Simulation summary

Formula & System & Method & Remark & Hf 4f7/2 BE shift from the substrate signal [eV] \\
\hline
monoclinic HfO$_2$(001) after amination, with bridge-bonded NH$_2$ at 3.8 nm⁻² and bridge-bonded OH at 3.8 nm⁻² & surface Hf atom (bonded to 5 O and N, and to O of the adsorbate; 1.2 Å below the adsorbate-free surface's top heavy atom) beside intact adsorbed MeOH, coverage 0.95 per nm² & HSE06 ΔSCF on r2SCAN+rVV10 geometries & its lab check passed, but had no case like this; the surface is metastable, as it has a lower form; less sure for a transition metal in a compound & -0.14 \\